Simulation summary

PET-OMat-S (machine-learned potential) gives L12 NiAu₃ (space group Pm3̄m) a K0 of 147 GPa.
PBE+U predicts that Na₂VGe₃O₉ (space group P6₃/m) has a highest spin moment of any atom of 1.010 Bohr magnetons.
GGA-PBE gives WSi (space group P-6m2) an electronic DOS in a window of about ±0.2 eV centered on the Fermi energy of 0.328 states/eV per atom and an avg. Fermi velocity vF of 4.779 10⁵ m/s.
GGA-PBE gives pyrite-type PtSb₂ (+3% (001) biaxial strain, out-of-plane dimension fixed) an electronic DOS in a window of about ±0.4 eV centered on the Fermi energy of 0.266 states/eV per atom, an energy difference ΔE with respect to the unstrained lattice of 30.96 meV atom⁻¹ and an average in-plane stress (σxx + σyy)/2 (tensile > 0) of 6.480 GPa.
rev-vdW-DF2 predicts that Si₃C₂ (space group R3m) (-3% equibiaxial strain in (0001)) has an εzz (z normal to the (0001) plane) of 2.009 %.
r2SCAN meta-GGA gives Al₃PAs₂ (space group I4̄m2) an elastic stiffness c13 of 59.14 GPa, an elastic stiffness c33 of 122.8 GPa, an elastic stiffness c44 of 60.68 GPa, a Poisson's ratio νH in the Hill approximation of 0.256, a Vickers hardness predicted by an empirical model of 7.115 GPa and an aggregate compressional wave velocity VP of 6.611 km/s.
GGA-PBEsol gives Pb₃HfTi₂O₉ (space group Cm) a mean Hf-site bond distance (CN = 6) of 2.072 angstrom.
GGA-PBE predicts that CoCu5Sn6 (space group R-3) (-1.5% biaxial strain in the (0001) plane) has an electronic DOS in a window of about ±0.4 eV centered on the Fermi energy of 0.431 states/eV per atom, an energy difference ΔE with respect to the unstrained lattice of 4.473 meV atom⁻¹ and an average in-plane stress (σxx + σyy)/2 (tensile > 0) of -2.392 GPa.